Calculated properties

With r2SCAN meta-GGA, we obtain for La3Ag2Ga3 in Cmcm a Ga 4s orbital occupancy per atom of 1.2, an occupied Ga 4s band center relative to the Fermi level of -6.07 eV, a Ga 4p orbital occupancy per atom of 2.3 and an occupied Ga 4p band center relative to the Fermi level of -1.62 eV. With r2SCAN+U, we obtain for Pb2CoTeO6 in R-3 a Te 5s orbital occupancy per atom of 0.7, a band center ε_5s − E_VBM of occupied Te states of -9.91 eV, a Te 5p orbital occupancy per atom of 1.2, a band center ε_5p − E_VBM of occupied Te states of -5.94 eV, an O 2p orbital occupancy per atom of 5.0 and a band center ε_2p − E_VBM of occupied O states of -2.74 eV. With r2SCAN+U+rVV10, we obtain for RbTiVBr6 in C2/c a Rb 4p orbital occupancy per atom of 6.0, a band center ε_4p − E_VBM of occupied Rb states of -10.67 eV, a Ti 3d orbital occupancy per atom of 2.4, a band center ε_3d − E_VBM of occupied Ti states of -2.54 eV, a V 3d orbital occupancy per atom of 3.7 and a band center ε_3d − E_VBM of occupied V states of -0.79 eV. Calculations on Fr2Ag2HfSe4 in C222 with r2SCAN+rVV10 yield an Ag 4d orbital occupancy per atom of 9.8, a band center ε_4d − E_VBM of occupied Ag states of -3.41 eV, a Hf 5d orbital occupancy per atom of 2.9, a Se 4p orbital occupancy per atom of 4.8 and a band center ε_4p − E_VBM of occupied Se states of -2.06 eV.